First-principles data

At the RPBE on r2SCAN geometries level, interstitial Ge in CNb in Fm-3m (remark: not checked against measurements; the ideal crystal is unstable in this method; it pushes an atom of C off its site) shows a dissolution energy of Ge, referenced to bulk Ge of 7.59 eV. At the PBEsol on r2SCAN geometries level, a Na-on-Mo substitution in Mo2N in I41/amd (remark: not checked against measurements; the host's order may not be its lowest; the perfect host can distort, which makes this less sure; may not be converged with the cell's size) shows a dissolution energy of Na with elemental bulk Na and Mo as reference states of 0.67 eV. According to PBEsol on rescaled r2SCAN geometries, interstitial B in TaSi2 in P6222 (most stable site, B next to 4 Si and 4 Ta, B taken from B2H6 with release of H2) (remark: not checked against measurements) has a solution energy E_sol excluding zero-point energy of 1.63 eV and a solution energy including r2SCAN zero-point energy of 1.31 eV. At the PBEsol on r2SCAN geometries level, an added Fe atom in a-SiN:H (H content 20 at.%) (q = +3, midgap Fermi level, mean over the most stable site in each supercell) (remark: not checked against measurements; the glass is a bond-switching model; an electronic state is unsure; the guest binds to a flaw of the glass in some cells) shows a dissolution energy relative to bulk Fe of 5.87 eV and a solution energy relative to a free iron atom of 0.21 eV. At the r2SCAN level, C trapped at a vacancy of Si in ZrSi2 in Cmcm (the lowest of the inequivalent Si sites, C next to 2 Si, including the vacancy's formation, C taken from CH4 with release of H2, removed Si referred to the pure element) (remark: not checked against measurements) shows a solution energy E_sol excluding zero-point energy of 3.32 eV and a dissolution energy including zero-point vibrational energy of 2.72 eV. At the PBEsol on r2SCAN geometries level, a Mg-on-vanadium substitution in AlCV2 in P63/mmc (remark: not checked against measurements) shows a dissolution energy of Mg with elemental bulk Mg and V as reference states of 2.26 eV. At the r2SCAN+rVV10 on r2SCAN geometries level, an added Bi atom in a-SiN:H (H content 20 at.%) (charge state 0, averaged over the lowest-energy site in each cell) (remark: not checked against measurements; the glass is a bond-switching model) shows a dissolution energy relative to bulk Bi of 1.77 eV and a solution energy relative to a free bismuth atom of -0.77 eV. At the r2SCAN level, a Re-on-Si substitution in NbSi2 in P6222 (element-rich limits at μi = μi(pure element) or where a vacancy formation energy reaches zero, other compounds neglected) (remark: not checked against measurements) shows a solution energy of Re under Nb-rich conditions, relative to bulk Re of 1.77 eV and a solution energy of Re under Si-rich conditions, relative to bulk Re of 2.57 eV.